First-principles data

| Compound | Symmetry | Case | Method | Remark | Result |
|---|---|---|---|---|---|
| BaAgAsO4 | Cmcm | - | r²SCAN+D3(BJ)-ATM | - | harmonic mean of the directional hole effective masses 1.576 m0 |
| SrCaSF₂ | P4/mmm | 2 + 2 superlattice | r²SCAN+D4 | - | harmonic mean of the directional hole effective masses 0.951 m0 |
| SnGe₂SiO₈ | C2/m | - | r²SCAN | - | harmonic mean of the directional hole effective masses 1.386 m0; G_Hill 146.4 GPa; Young's modulus (Voigt–Reuss–Hill average) 367.5 GPa; Voigt-Reuss-Hill Poisson ratio ν_VRH 0.255; polycrystalline longitudinal sound velocity 8.559 km s⁻¹ |
| HfGe5N8 | F-43m | - | GGA-PBEsol | - | harmonic mean of the directional hole effective masses 0.795 m0; G_Hill 113.8 GPa; Young's modulus (Voigt–Reuss–Hill average) 291.8 GPa; largest normal-mode wavenumber at the simulation cell's Brillouin-zone center 921.4 1/cm; mixing energy relative to Ge₃N₄ and Hf₃N₄ in the Fd3̄m structure 92.56 meV/atom; Voigt-Reuss-Hill Poisson ratio ν_VRH 0.282 |
| PbCu₂O₂ | I4₁/amd | - | GGA-PBEsol | doubtful | harmonic mean of the directional hole effective masses 0.931 m0 |
| Na₂Cd₂SSe₂ | C2/m | - | r²SCAN | - | harmonic mean of the directional hole effective masses 0.573 m0 |
| Ca₄AsSe₂Cl | I4/mmm | - | r²SCAN+D3(BJ) | doubtful | harmonic mean of the directional hole effective masses 0.591 m0 |
| Li₂Ca₂Br₅Cl | P1 | - | GGA-PBEsol | - | harmonic mean of the directional hole effective masses 1.202 m0; G_Hill 10.85 GPa; Young's modulus (Voigt–Reuss–Hill average) 28.36 GPa; largest normal-mode wavenumber at the simulation cell's Brillouin-zone center 277.1 1/cm; mixing energy relative to LiCaCl₃ and LiCaBr₃ in the R3c structure 3.062 meV/atom; Voigt-Reuss-Hill Poisson ratio ν_VRH 0.307 |
| BaCd₃Sn₂O₈ | Pm | - | HSE | doubtful | harmonic mean of the directional hole effective masses 2.439 m0 |
| BeCd₂HgSe₄ | Pmm2 | - | r²SCAN | doubtful | harmonic mean of the directional hole effective masses 0.257 m0 |
| YAuSTe | R3̄m | - | BEEF-vdW | - | harmonic mean of the directional hole effective masses 0.692 m0 |
| Sc₂In₂AlN₅ | R3̄m | - | SOGGA | - | harmonic mean of the directional hole effective masses 0.631 m0 |
| NaPS₂ | Cc | - | TASK | - | harmonic mean of the directional hole effective masses 1.139 m0 |
| SrAsH | R3m | - | GLLB-SC | - | harmonic mean of the directional hole effective masses 0.339 m0 |
| Cd5Hg3S8 | P3m1 | - | r²SCAN | - | harmonic mean of the directional hole effective masses 0.307 m0 |
| Cd₂InSbO₆ | R3 | - | r²SCAN | - | harmonic mean of the directional hole effective masses 2.380 m0 |